Simulation summary

1. substitutional W on an Ga site near the amorphous HfO2/amorphous InGa3Zn2O8 interface, a-InGa3Zn2O8 side, 0.9 Å from interface 2, site with 4 O nearest neighbors: r2SCAN (remark: one site in one model; one charge is only metastable; the glass itself may hold the carrier; includes a wider rearrangement of the stack; not converged with the cell's size) +3/+2 trap level above the valence band edge of amorphous InGa3Zn2O8 2.02 eV
2. substitutional C on an O site near the amorphous Al2O3/amorphous InGa3Zn2O8 interface, 1.0 Å deep in a-InGa3Zn2O8, measured from interface 1: HISS (remark: one site in one model; one charge is only metastable; the glass itself may hold the carrier; includes a wider rearrangement of the stack; the same calculation in HSE06 missed its lab check) 0/-1 trap level above the valence band edge of amorphous InGa3Zn2O8 4.16 eV, 0/-2 trap level above the valence band edge of amorphous InGa3Zn2O8 3.94 eV